* wurtzite AlN doped with 41.7% Sc on the cation sites, (0001) film, -3% biaxial strain, Al28Sc20N48 SQS cell, homogeneous polarization switching via the h-BN-like structure: PBEsol (remark: the same calculation in r2SCAN+rVV10 missed its lab check; real films switch at far lower fields) intrinsic E_c from the steepest slope of the path (forward) 27.9 MV/cm, ideal coercive field from the steepest point of the switching energy profile, backward 28.0 MV/cm
* polar orthorhombic (Pca2_1) Hf0.5Zr0.5O2, La on 6.25% of cation sites, Ti on 3.12% of cation sites, compensating O vacancies on 1.56% of O sites, fully relaxed at zero stress, one Zr15Hf14La2TiO63 special quasirandom structure, uniform switching path that exchanges the polar and spacer layers: PBEsol (remark: the same calculation in r2SCAN+rVV10 missed its lab check; real films switch at far lower fields) intrinsic E_c from the steepest slope of the path (forward) 9.2 MV/cm, ideal coercive field from the steepest point of the switching energy profile, backward 9.4 MV/cm
* Pca2₁ ZrO2 with 6.25% Sc on cation sites, compensated by vacancies on 1.56% of O sites, no applied stress, one quasirandom Zr30Sc2O63 supercell, single-domain homogeneous reversal by way of the T phase (P4_2/nmc): r2SCAN (remark: the same calculation in r2SCAN+rVV10 missed its lab check; real films switch at far lower fields) intrinsic E_c from the steepest slope of the path (forward) 8.4 MV/cm, ideal coercive field from the steepest point of the switching energy profile, backward 7.8 MV/cm
* Gd- and Nb-codoped o-HfO2 (Pca2₁), Gd at 12.5% and Nb at 12.5% of the cation sublattice, no applied stress, one quasirandom Hf24Gd4Nb4O64 supercell, single-domain homogeneous reversal by way of the T phase (P4_2/nmc): LDA (remark: the same calculation in r2SCAN+rVV10 missed its lab check; real films switch at far lower fields) intrinsic E_c from the steepest slope of the path (forward) 10.7 MV/cm, ideal coercive field from the steepest point of the switching energy profile, backward 12.6 MV/cm
* polar orthorhombic (Pca2_1) Hf0.5Zr0.5O2, Al on 6.25% of cation sites, Ge on 3.12% of cation sites, compensating O vacancies on 1.56% of O sites, no applied stress, one quasirandom Zr15Hf14Al2GeO63 supercell, single-domain homogeneous reversal by way of the T phase (P4_2/nmc): PBEsol (remark: the same calculation in r2SCAN+rVV10 missed its lab check; the tetragonal structure is distorted; real films switch at far lower fields) intrinsic E_c from the steepest slope of the path (forward) 11.3 MV/cm, ideal coercive field from the steepest point of the switching energy profile, backward 6.0 MV/cm
* wurtzite-type GaN with calcium substituted on 12.5% and hafnium on 12.5% of the cation sites, zero pressure, single Ga36Ca6Hf6N48 SQS realization, uniform (no nucleation or domain walls) switching through the layered hexagonal structure: PBEsol (remark: the same calculation in r2SCAN+rVV10 missed its lab check; real films switch at far lower fields) intrinsic E_c from the steepest slope of the path (forward) 22.7 MV/cm, ideal coercive field from the steepest point of the switching energy profile, backward 22.9 MV/cm
* polar orthorhombic (Pca21) ZrO2 with C on 3.12% of the cation sites, fully relaxed at zero stress, one Zr31CO64 special quasirandom structure, uniform switching path that exchanges the polar and spacer layers: r2SCAN (remark: the same calculation in r2SCAN+rVV10 missed its lab check; real films switch at far lower fields) intrinsic E_c from the steepest slope of the path (forward) 10.1 MV/cm, ideal coercive field from the steepest point of the switching energy profile, backward 4.8 MV/cm
* polar orthorhombic (Pca21) ZrO2 with Mg on 3.12% of the cation sites and compensating vacancies on 1.56% of the O sites, (001) film at +2% biaxial strain, one quasi-random Zr31MgO63 cell, uniform polarization reversal with the polar and spacer layers swapping roles: PBEsol (remark: the same calculation in r2SCAN+rVV10 missed its lab check; real films switch at far lower fields) intrinsic E_c from the steepest slope of the path (forward) 32.3 MV/cm, ideal coercive field from the steepest point of the switching energy profile, backward 23.3 MV/cm
* Nb,N-codoped polar orthorhombic HfO2 (Pca2₁) with Nb on 6.25% of cation sites and N on 3.12% of anion sites, no applied stress, one quasirandom Hf30Nb2O62N2 supercell, single-domain homogeneous reversal by way of the T phase (P4_2/nmc): LDA (remark: the same calculation in r2SCAN+rVV10 missed its lab check; the tetragonal structure is distorted; real films switch at far lower fields) intrinsic E_c from the steepest slope of the path (forward) 18.5 MV/cm, ideal coercive field from the steepest point of the switching energy profile, backward 20.5 MV/cm
* wurtzite ZnO doped with 50% Mg on the cation sites, (0001) film, +2% biaxial strain, Zn24Mg24O48 SQS cell, homogeneous polarization switching via the h-BN-like structure: LDA (remark: the same calculation in r2SCAN+rVV10 missed its lab check; real films switch at far lower fields) intrinsic E_c from the steepest slope of the path (forward) 10.8 MV/cm, ideal coercive field from the steepest point of the switching energy profile, backward 10.9 MV/cm
* polar orthorhombic (Pca21) HfO2 with Ti on 6.25% of the cation sites, (111) film, +2% biaxial strain, Hf30Ti2O64 SQS cell, homogeneous polarization switching via the tetragonal phase: r2SCAN (remark: the same calculation in r2SCAN+rVV10 missed its lab check; the tetragonal structure is distorted; real films switch at far lower fields) intrinsic E_c from the steepest slope of the path (forward) 10.3 MV/cm, ideal coercive field from the steepest point of the switching energy profile, backward 15.5 MV/cm
* Pca2₁ Hf0.5Zr0.5O2 with 3.12% Mg on cation sites, compensated by vacancies on 1.56% of O sites, (001) film, -3% biaxial strain, Zr16Hf15MgO63 SQS cell, homogeneous polarization switching with polar and spacer layers interchanged: r2SCAN (remark: the same calculation in r2SCAN+rVV10 missed its lab check; real films switch at far lower fields) intrinsic E_c from the steepest slope of the path (forward) 12.2 MV/cm, ideal coercive field from the steepest point of the switching energy profile, backward 10.9 MV/cm
* Pca2₁ ZrO2 with 3.12% Mn on cation sites, compensated by vacancies on 1.56% of O sites, no applied stress, one quasirandom Zr31MnO63 supercell, single-domain homogeneous reversal by way of the T phase (P4_2/nmc): r2SCAN+rVV10 (remark: this method missed its lab check; real films switch at far lower fields) intrinsic E_c from the steepest slope of the path (forward) 8.9 MV/cm, ideal coercive field from the steepest point of the switching energy profile, backward 7.0 MV/cm
* wurtzite-type GaN with zinc substituted on 12.5% and molybdenum on 4.17% of the cation sites, zero pressure, single Ga40Zn6Mo2N48 SQS realization, uniform (no nucleation or domain walls) switching through the layered hexagonal structure: LDA (remark: the same calculation in r2SCAN+rVV10 missed its lab check; real films switch at far lower fields) intrinsic E_c from the steepest slope of the path (forward) 30.0 MV/cm, ideal coercive field from the steepest point of the switching energy profile, backward 30.6 MV/cm
* polar orthorhombic (Pca21) ZrO2 with Y on 6.25% of the cation sites and compensating vacancies on 1.56% of the O sites, (111) film at -1% biaxial strain, one quasi-random Zr30Y2O63 cell, uniform polarization reversal through the tetragonal structure: LDA (remark: the same calculation in r2SCAN+rVV10 missed its lab check; real films switch at far lower fields) intrinsic E_c from the steepest slope of the path (forward) 9.2 MV/cm, ideal coercive field from the steepest point of the switching energy profile, backward 7.8 MV/cm
* Pca2₁ ZrO2 with 3.12% Be on cation sites, compensated by vacancies on 1.56% of O sites, no applied stress, one quasirandom Zr31BeO63 supercell, single-domain homogeneous reversal by way of the T phase (P4_2/nmc): r2SCAN+rVV10 (remark: this method missed its lab check; real films switch at far lower fields) intrinsic E_c from the steepest slope of the path (forward) 7.3 MV/cm, ideal coercive field from the steepest point of the switching energy profile, backward 15.5 MV/cm
* polar orthorhombic (Pca2_1) HfO2, Y on 3.12% of cation sites, Sc on 3.12% of cation sites, compensating O vacancies on 1.56% of O sites, no applied stress, one quasirandom Hf30YScO63 supercell, single-domain homogeneous reversal by way of the T phase (P4_2/nmc): r2SCAN (remark: the same calculation in r2SCAN+rVV10 missed its lab check; real films switch at far lower fields) intrinsic E_c from the steepest slope of the path (forward) 15.6 MV/cm, ideal coercive field from the steepest point of the switching energy profile, backward 14.5 MV/cm
* wurtzite-type GaN with calcium substituted on 12.5% and silicon on 12.5% of the cation sites, zero pressure, single Ga36Ca6Si6N48 SQS realization, uniform (no nucleation or domain walls) switching through the layered hexagonal structure: PBEsol (remark: the same calculation in r2SCAN+rVV10 missed its lab check; real films switch at far lower fields) intrinsic E_c from the steepest slope of the path (forward) 39.3 MV/cm, ideal coercive field from the steepest point of the switching energy profile, backward 40.2 MV/cm
* polar orthorhombic (Pca21) HfO2 with Mg on 3.12% of the cation sites and compensating vacancies on 1.56% of the O sites, (001) film at 0% biaxial strain, one quasi-random Hf31MgO63 cell, uniform polarization reversal with oxygen crossing the cation planes, through Pbcm: PBEsol (remark: the same calculation in r2SCAN+rVV10 missed its lab check; real films switch at far lower fields) intrinsic E_c from the steepest slope of the path (forward) 17.7 MV/cm, ideal coercive field from the steepest point of the switching energy profile, backward 17.7 MV/cm
* polar orthorhombic (Pca21) ZrO2, (001) film, 0% biaxial strain, homogeneous switching via Pbcm with O crossing the cation planes: r2SCAN (remark: the same calculation in r2SCAN+rVV10 missed its lab check; real films switch at far lower fields) intrinsic E_c from the steepest slope of the path (forward) 14.8 MV/cm, ideal coercive field from the steepest point of the switching energy profile, backward 14.8 MV/cm
* HfO2 (polar orthorhombic, Pca2_1) with Al on 6.25% of cation sites and O-site vacancies of which 1.56% of O sites are compensating and 1.56% uncompensated, fully relaxed at zero stress, one Hf30Al2O62 special quasirandom structure, uniform switching path that exchanges the polar and spacer layers: PBEsol (remark: the same calculation in r2SCAN+rVV10 missed its lab check; real films switch at far lower fields) intrinsic E_c from the steepest slope of the path (forward) 13.7 MV/cm, ideal coercive field from the steepest point of the switching energy profile, backward 7.9 MV/cm
* polar orthorhombic (Pca21) HfO2 with Al on 12.5% of the cation sites and Nb on 12.5% of the cation sites, stress-free, one quasi-random Hf24Al4Nb4O64 cell, uniform polarization reversal through the tetragonal structure: LDA (remark: the same calculation in r2SCAN+rVV10 missed its lab check; the tetragonal structure is distorted; real films switch at far lower fields) intrinsic E_c from the steepest slope of the path (forward) 22.3 MV/cm, ideal coercive field from the steepest point of the switching energy profile, backward 11.4 MV/cm
* polar orthorhombic (Pca21) Hf0.5Zr0.5O2 with Ge on 6.25% of the cation sites, no applied stress, one quasirandom Hf15Zr15Ge2O64 supercell, single-domain homogeneous reversal by way of the T phase (P4_2/nmc): PBEsol (remark: the same calculation in r2SCAN+rVV10 missed its lab check; real films switch at far lower fields) intrinsic E_c from the steepest slope of the path (forward) 8.5 MV/cm, ideal coercive field from the steepest point of the switching energy profile, backward 8.9 MV/cm
* wurtzite Ga0.75Sc0.25N doped with 4.17% Y on the cation sites, zero pressure, single Ga34Sc12Y2N48 SQS realization, uniform (no nucleation or domain walls) switching through the layered hexagonal structure: r2SCAN (remark: the same calculation in r2SCAN+rVV10 missed its lab check; real films switch at far lower fields) intrinsic E_c from the steepest slope of the path (forward) 24.6 MV/cm, ideal coercive field from the steepest point of the switching energy profile, backward 24.4 MV/cm